Simulation summary

1. CuAuSiTe3 [P21]: HSE06 hybrid DFT computed min. direct gap 0.88 eV
2. ScHfN2 [R-3m]: r2SCAN meta-GGA r2SCAN electron-phonon resistivity at room temperature in the lowest-resistivity direction 11.01 μΩ cm, ratio of the largest to the smallest principal resistivity calculated with r2SCAN 1.00, r2SCAN electron-phonon resistivity at 77 K in the Ziman approximation 0.75 μΩ cm, temperature coefficient of resistivity (TCR) due to electron-phonon scattering at room temperature, calculated with r2SCAN 0.476 % per K, Drude relaxation time at room temperature (r2SCAN) 9.7 fs, unscreened plasma frequency ω_p from the r²SCAN functional 6.78 eV
3. Sc2Hf5N7 [I4/mmm]: r2SCAN meta-GGA average volume per atom 11.5 Å^3/atom
4. Ca2ScIn2GaO8 [Cm]: a photodiode's simulation (drift-diffusion, with HSE06's gap and AMSET on r²SCAN's bands) photodetector bandwidth 7.10 GHz, bandwidth-efficiency product 7.10 GHz, photocurrent density at saturation 587.4 A/cm², photodiode quantum efficiency (QE) at 193 nm 100 %